We ran harmonic transition-state theory on r²SCAN+rVV10//rev-vdW-DF2 on the reaction Ir(cod)(Cp)* → Ir(cod)* + (Cp)* on Ir(111) precovered with 1.2 (Cp) per nm² (1.61 nm² cell, cod: 1,5-cyclooctadiene) (remark: the same calculation in rev-vdW-DF2 missed its lab check on clean surfaces' barriers; any barrier to entering the layer is left out; DFT didn't follow the whole path; may be too fast, as any rise to the separated fragments isn't counted) and found that its log10 of the unblocked reaction probability per gas-surface encounter at 300 °C (no blocking by the layer) is -3.6.
When Rh(hfac)(CO)2* → Rh(CF3C(O)CC(CF3)O)(CO)2* + H* on Rh(111) with 11.4 Al atoms nm⁻² preadsorbed (1.57 nm² cell, hfac: hexafluoroacetylacetonate) is calculated with harmonic transition-state theory on RPBE//rev-vdW-DF2 (remark: the layer has a lower arrangement that the search missed; the surface itself rearranges; the layer rearranges into a higher form than its reference, and a lower one may exist; the search may have missed a lower arrangement of the layer; may be too fast, as any rise to the separated fragments isn't counted), the log10 of the reaction probability per incident gas molecule at 300 °C is 0.0.